Computed values

CaLaSe₂ (I4₁/amd) | LDA | near-Fermi-level density of states (DOS, window half-width ≈ 0.2 eV) 0.421 states/eV per atom
CdZn₂Te₃ (Cmc2₁) | PBEsol | wavenumber of the lowest-lying optical phonon at the Brillouin zone centre (negative if imaginary) 34.23 cm-1
BaMgCuAs2 (I-4m2) | r2SCAN | a-axis length 4.215 angstrom | unit-cell edge length c 12.98 angstrom
Rh₃AuZn₄ (Pmmm) | HSE06 | near-Fermi-level density of states (DOS, window half-width ≈ 0.4 eV) 0.240 states/eV per atom